Simulation summary

r²SCAN gives the (321) surface of D8m V5Si3 a surface energy of 2.66 J/m².
r²SCAN gives orthorhombic BaSrSc6Ti2Os6Sb2 (space group Pmm2, no. 25) an elongation ratio of the Wulff shape of 1.01, a Wulff shape flatness of 5.74, a fraction of the Wulff shape covered by the predominant {hkl} family of 75 %, a weighted surface energy γ̄ (Wulff shape) of 0.61 J/m², a nanoparticle formation energy (size 5 nm) of -0.548 eV per atom and a Wadell sphericity of the Wulff polyhedron of 0.58.
vdW-DF-cx gives rhombohedral Bi26ThTe11Se8S3 (space group R3, no. 146) an enthalpy of formation of -0.28 eV per atom.
DFT-LDA predicts that rhombohedral ZrTaC2 (space group R-3m, no. 166) has a mean atomic volume of 11.5 A^3/atom.
HSE gives orthorhombic ZnBeO2 (space group Pna21, no. 33) a calculated smallest direct gap of 4.79 eV.
r²SCAN gives hexagonal KTiW3Si8N16 (space group P-6m2, no. 187) a calculated band-gap energy of 0.00 eV.
r²SCAN gives triclinic Co4Ga (space group P-1, no. 2) an enthalpy of formation of -0.02 eV per atom.
HSEsol predicts that trigonal Ca2AcPI4 (space group P3m1, no. 156) has a calculated smallest direct gap of 2.82 eV, a calculated electronic band gap Eg with SOC included of 2.60 eV, a mass per unit volume of 4.57 g cm⁻³ and an energy relative to competing phases of 36 meV per atom.